formula & symmetry & case & theory & remark & result \\
\hline
α-alumina & #167 & Ca-C pair (Ca_Al–C_O), lowest-energy structure taken separately for each charge & DD-r²SCAN & the supercell may bias an open shell's anisotropy; not checked against measurements & lowest principal value of the elastic dipole tensor for q = -1, E_F = E_VBM (positive = expansive) 19.3 eV; intermediate principal value of the elastic dipole tensor (positive = expansive) for charge state -1, Fermi level at the VBM 32.2 eV; maximum principal elastic dipole, charge -1, E_F − E_VBM = 0 (positive for expansion) 41.1 eV \\
perovskite-phase SrZrO3 with Sn occupying 4 of the Zr sites in 8 formula units & - & single SQS realization in space group P-1, no external stress, a ≤ b ≤ c in the pseudocubic frame & PBEsol on r²SCAN+rVV10 geometries & this method missed its lab check & optical dielectric constant along the a axis 4.45; clamped-ion permittivity along the b axis 4.47; optical dielectric constant along the c axis 4.48 \\
coherent epitaxial film of Al0.25Ga0.75As on the (001) surface of GaAs & - & Ga on As's site (charge -2; 5.0 Å into the Al0.25Ga0.75As from the interface; nearest its centre are Ga at 0.0 Å, Ga at 2.4 Å and Ga at 2.4 Å) in a stack & PBEsol on HSE06 geometries & atoms' shifts narrowly missed their lab check; one small model of the interface; the alloy is an ordered stand-in & defect-induced initial-state Ga 2p binding-energy shift averaged over 3 atoms 2.4 Å from the defect center -0.99 eV; initial-state Al 2p binding energy shift due to the defect, for a single atom 2.4 Å from the defect centre -1.09 eV; defect-induced initial-state As 3d binding-energy shift averaged over 6 atoms 4.0 Å from the defect center (lower-valued of 2 site types at that distance) -0.48 eV; initial-state ΔBE(As 3d) due to the defect (avg. of 3 atoms, higher ΔBE of 2 site types 4.0 Å from defect center) -0.41 eV; defect-induced initial-state As 3d binding-energy shift averaged over 3 atoms 4.1 Å from the defect center -0.49 eV \\
reaction O2* → 2 O* on Ru(10-15) precovered with 0.6 cymene per nm² & - & 1.69 nm² cell, cymene: p-cymene & RPBE//rev-vdW-DF2 & the search may have missed a lower arrangement of the layer; the clean surface's value is doubtful; the clean surface's cell may differ in width & difference in gas-referenced transition-state energy between the covered and clean surfaces (covered − clean) 0.16 eV \\